Computed values

Task: estimate the MACE-MPA-0 (machine-learned potential) result for Lu4Zr3TiO14 in R-3m (remark: doubtful: the cell and its end members may not have kept one structure).
Answer: energy of mixing from Lu2Ti2O7 and Lu2Zr2O7 in the Fd-3m structure -0.042 meV/atom